Computed values

BiMg$_{2}$SbO$_{6}$ (space group R-3)
functional: DSH
calculated direct band gap: 4.986 eV

CdZnAl4O8 (space group R3m)
functional: DFT (r2SCAN)
calculated direct band gap: 3.109 eV

Cd6SeSTe4 (space group C2), on the lattice of Hg6SeSTe4
functional: hybrid DFT (HSE06)
calculated direct band gap: 0.441 eV

BaSO3 (space group P21/m)
functional: MGGAC
calculated direct band gap: 5.378 eV

AuNaS (space group Cmcm)
functional: hybrid DFT (HSE06)
calculated direct band gap: 3.168 eV

ordered CuIn$_{0.5}$Ga$_{0.5}$S$_{2}$ (space group I-4)
functional: TASK
calculated direct band gap: 1.390 eV

BiLa$_{3}$O$_{3}$ (space group C2/m)
functional: hybrid DFT (HSE06)
calculated direct band gap: 1.267 eV

Zn$_{4}$BeSSe$_{4}$ (space group R3m)
functional: DFT-PBEsol
calculated direct band gap: 1.591 eV